| compound | symmetry | system | functional | remark | result |
|---|---|---|---|---|---|
| R3m-structured InGaZnO4 with 7.7×10²⁰ Sn atoms per cubic centimeter in place of 6.25% of its Ga atoms | - | Ga/Zn layer-ordered crystal, periodic neutral dopants, pristine r2SCAN cell, no SOC | LAK on r²SCAN geometries | not checked against measurements | Fermi energy above the conduction band edge for jellium doping of the pure host to the same electron density 0.973 eV |
| gaseous FeOCl | - | name: chlorooxoiron | ωB97M-V//ωB97X-D3(BJ) | - | Fe 3d contribution to the orbital occupied by the extra electron at the optimized anion geometry 100 %; rms radius of the added electron's orbital at the anion equilibrium geometry 0.8 Å |
| O-precovered Ru(0001) (θ = 0.25 ML, hcp hollows, 2×2 structure) | - | reaction Hf(NEtMe)4 → Hf(NEtMe)3* + NEtMe* (Hf(NEtMe)4 = tetrakis(ethylmethylamido)hafnium), in-plane cell area 1.01 nm² | optB88-vdW//r²SCAN+rVV10 | r2SCAN+rVV10 missed its lab check on barriers; crowded by its periodic images | surface reaction barrier starting from the adsorbed state 0.15 eV; ETS relative to the separated reactants -2.69 eV |
| gas-phase dissociative ionization e⁻ + TeH(tBu) → Te(tBu) + H⁺ + 2 e⁻ | - | - | ωB97M-V//ωB97X-D3(BJ) | not checked against measurements | thermochemical reaction threshold ΔE(0 K) 16.16 eV |
| gaseous GeMe2F | - | name: fluorodimethylgermanium | PBE0-D3(BJ)//ωB97X-D3(BJ) | not checked against measurements | vertical IP 8.16 eV; adiabatic ionization potential 7.02 eV; vertical electron affinity 0.94 eV; electron affinity E(optimized neutral) − E(optimized anion) 1.63 eV; E(neutral) − E(anion) at the anion's equilibrium geometry 2.15 eV |
| isolated slab with 6 metal-atom layers built from bulk P42/nmc HfO2 in the (110) orientation | - | indexed with a = 3.6 Å, b = 3.6 Å, c = 5.2 Å, coverage of 1 H2O per 26 Å² on each surface | LDA on r²SCAN+rVV10 geometries | not checked against measurements | relative energy of the parent bulk polymorph, referenced to bulk monoclinic P21/c 114.6 meV per cation |
| polar orthorhombic (Pca21) HfO2 with Sn on 12.5% of the cation sites | - | stress-free, one quasi-random Hf28Sn4O64 cell | GGA-PBEsol | - | ⟨ε^S⟩, static relative permittivity 22.3; low-frequency dielectric constant along [100], the long axis, at constant strain 19.3; b-axis static k value at fixed strain 24.2; static dielectric constant along the polar c axis at fixed strain 23.4 |
| a-InGaZnO (In:Ga:Zn = 2:1:1) | - | Ga atom (bonded to 4 O at 1.82 to 1.94 Å), quenched, defect-free, sample ID 5 | r²SCAN with semicore states | such values missed their lab check; a learned potential made the glass | ⁷¹Ga quadrupole coupling constant (C_Q) -23.1 MHz |
| RuCp2 adsorbed on bare wurtzite ZnO(10-10) | - | coverage 0.75 per nm², intact | RPBE-D3//r²SCAN+rVV10 | not checked against measurements | adsorption energy, negative when adsorption is favourable -1.26 eV |
| amorphous Si3N4 with 4.3×10¹⁴ cm⁻² NH2 and 4.3×10¹⁴ cm⁻² NH | - | reaction N-H* + MoCl5 → N-MoCl4* + HCl at a full inhibitor layer of benzotriazole (bound by benzotriazole + NH2* → C6H4N3* + NH3; 3.4 per nm²), less one molecule per cell,, in-plane cell area 1.16 nm² | r²SCAN+rVV10 | not checked against measurements; from a constrained structure, not a true saddle; its edge-sharing tetrahedra may be unusually reactive; one patch of a glass that a learned potential made; the products lie above the transition state; the slab has a lower form | ETS relative to the separated reactants -0.78 eV; ΔE‡ shift of the TS level by the inhibitor (inhibited − uninhibited, best site on each) 0.22 eV |
| Ge (Fd-3m) with Sb on 0.781% of the Ge sites (3.4×10²⁰ cm⁻³) | - | periodic array of neutral dopants, at the undoped r2SCAN lattice | r²SCAN | rough, as the carriers share unlike valleys | mean lattice strain Δa/a on cell relaxation 0.222 %; relative change in lattice parameter per unit dopant concentration 6.49 Å³ |
| gaseous BrF | - | name: bromine monofluoride | binary-encounter-Bethe (BEB) theory on Hartree-Fock orbitals with an ωB97M-V threshold | not checked against measurements | peak value of the total electron ionisation cross-section Q_ion 4.71 Å²; electron kinetic energy at the ionisation cross-section peak (E_peak) 80 eV |
| Ru in place of one Al atom 2.7 Å below the Al-terminated γ-TiAl(110) surface | - | indices of the four-atom cell | rev-vdW-DF2 | - | vertical offset of Ru above the highest atoms of the clean substrate -2.78 Å; Δr(Ru) relative to the lattice site 0.05 Å; distance from the ruthenium atom to its nearest aluminum neighbor 2.74 Å; distance from the ruthenium atom to its nearest titanium neighbor 2.77 Å; Bader effective charge of Ru -2.22 e; maximum host-atom displacement 0.07 Å |
| 2H-WSe2 | P63/mmc | interstitial N, with the pure elements as reservoirs | rev-vdW-DF2 with HSE06 band edges | a lower state may be missing; not checked against measurements | defect formation energy at mid-gap 2.09 eV; defect charge state q (EF at midgap) -1 e |
| SiN(C(CH3)(NCH3))(CH3)* on Co(0001) | - | - | rev-vdW-DF2 | - | net atoms-in-molecules (AIM) charge of the adsorbate 0.28 e; adsorption-induced work function change at a coverage of one adsorbate per 0.85 nm² -2.08 eV; highest-frequency harmonic mode of the adsorbate 3078 cm-1 |
| theta-Al2O3 | - | F-for-O substitution neighboring a missing O atom (FO–VO), ground-state structure at each charge state q | DD-r²SCAN | the supercell may bias an open shell's anisotropy; not checked against measurements | lowest eigenvalue of the elastic dipole tensor in charge state 0 (positive for lattice expansion) -5.2 eV; second-largest principal component of the elastic dipole tensor for charge state 0 (positive if the defect expands the lattice) 3.2 eV; highest principal component of the elastic dipole tensor, P_max (charge state 0, positive for expansion of the host) 6.5 eV |
| 4H-SiC | P63mc | Cu on Si's site, on the 2b site with 4 C neighbours at a mean 1.89 Å | r²SCAN | - | QTAIM charge of the Cu atom with the defect in the 0 charge state 0.70 e; QTAIM charge of the Cu atom with the defect in the -1 charge state 0.68 e; QTAIM charge of the Cu atom with the defect in the -2 charge state 0.61 e; QTAIM charge of the Cu atom with the defect in the -3 charge state 0.47 e |
| a-InGaZnO4 (low density, 4.75 g/cc) | - | In atom (bonded to 5 O; 2.63 Å from the defect) at interstitial H (charge +1; as a hydroxyl; nearest metals In at 2.6 Å, In at 2.7 Å, Zn at 3.0 Å, Zn at 3.6 Å and Zn at 3.8 Å) | r²SCAN | not checked against measurements; a learned potential made the glass; without the cell's charged background, about 0.2 eV higher per unit of positive charge; with the core hole its sign may differ | initial-state In 1s core-level binding energy shift relative to the In average in the defect-free film 0.09 eV; initial-state contribution to the In 1s binding energy shift, referenced to the same atom with no defect present 0.10 eV |
| a-In-Ga-O (cation ratio In:Ga = 1:1) | - | Ga atom (bonded to 4 O; 3.54 Å from the defect) at an O vacancy holding one H (charge +1; as H on metal; the missing O was bonded to 3 In; nearest metals In at 2.0 Å, In at 2.2 Å, In at 2.5 Å, Ga at 3.4 Å and In at 3.4 Å) | r²SCAN | not checked against measurements; a learned potential made the glass; without the cell's charged background, about 0.2 eV higher per unit of positive charge; with the core hole its sign may differ | initial-state Ga 1s core-level binding energy shift relative to the Ga average in the defect-free film 0.08 eV; initial-state contribution to the Ga 1s binding energy shift, referenced to the same atom with no defect present 0.26 eV |
| the gas-phase reaction SiMe(OMe)3 + NH3 → SiMe(NH2)(OMe)2 + MeOH | - | - | transition-state theory on r²SCAN-D4//PBE0-D3(BJ) | not checked against measurements; the barrier from the reactants' complex may be much higher | lg(k′/s⁻¹) at 200 °C and 100 Pa coreactant partial pressure, pseudo-first-order -11.2; lg(k′/s⁻¹) at 300 °C and 100 Pa coreactant partial pressure, pseudo-first-order -8.9; lg(k′/s⁻¹) at 400 °C and 100 Pa coreactant partial pressure, pseudo-first-order -7.2 |
| a shorted capacitor of tetragonal (P4mm) KNbO3 (001) between NbO2-ended SrNbO3(001) electrodes | - | 17 cation planes thick, ending in KO, cubic perovskite SrNbO3 strained to fit the film, abrupt single-domain model, polarity named as it started, at the interface that the polarization points toward | r²SCAN+rVV10 | not checked against measurements; the film lost most of its polarization as it relaxed | density of atomic contacts across the interface between film-side O and electrode-side Nb 6.3 per nm²; shortest O(film)–Nb(electrode) distance 1.85 Å; average length of interfacial contacts between O atoms of the film and Nb atoms of the electrode 1.85 Å; density of atomic contacts across the interface between film-side K and electrode-side O 25.4 per nm²; shortest K(film)–O(electrode) distance 3.03 Å; average length of interfacial contacts between K atoms of the film and O atoms of the electrode 3.03 Å |
| La2Cu2In | P4/mbm | r2SCAN structure | HSE | - | ρ₀λ product along a (constant mean free path approximation) 23.3 ×10⁻¹⁶ Ω m²; (ρ₀λ)_c, constant mean free path 14.4 ×10⁻¹⁶ Ω m²; constant-mean-free-path ρλ (harmonic mean over the three principal axes) 19.3 ×10⁻¹⁶ Ω m² |
| pair of neutral B and Ar atoms in vacuum | - | zero of energy at infinitely separated atoms, lowest electronic state obtained | scalar-relativistic MP2 | not checked against measurements | energy relative to the separated atoms at R = 0.7 Å 114.9 eV; energy relative to the separated atoms at R = 0.8 Å 73.70 eV; energy relative to the separated atoms at R = 0.9 Å 46.39 eV; energy relative to the separated atoms at R = 1 Å 29.13 eV; energy relative to the separated atoms at R = 1.1 Å 18.48 eV; energy relative to the separated atoms at R = 1.2 Å 11.96 eV |
| α-quartz SiO2(0001) with a surface concentration of geminal silanols of 9.7 × 10¹⁴ cm⁻² | - | ordered monolayer of the aminosilane C8H21NSi (O-H* + R-SiMe2(NMe2) → O-SiMe2R* + HNMe2, R = butyl), surface density 1.95 molecules per nm², 2 in each cell | rev-vdW-DF2 | - | number of gauche defects in the chains 0 per cell; average number of bonds formed with the substrate 1 per molecule; mean bonding distance between silicon in the molecule and oxygen in the surface 1.71 Å |